HSE06 on r²SCAN geometries predicts that a Ga atom (bonded to 4 O at 1.83 to 1.90 Å) (the lower in coupling of 2 such) in a-InGaZnO$_{4}$ at a low density of 4.75 g/cm³ (undefected host, quenched structure no. 3) (remark: such values missed their lab check; a learned potential made the glass) has a ⁷¹Ga quadrupole coupling constant (C_Q) of -18.8 MHz.